DFT results

1. (111) surface of germanium with every outermost atom terminated by a single hydrogen atom, etch step (*Ge)3Ge• + BCl3(g) → (*Ge)3GeCl + BCl2(g) (the dangling bond taking Cl from BCl3), 1.25 nm² supercell: r²SCAN+rVV10 vibrational zero-point energy of the separated products relative to that of the separated reactants -0.05 eV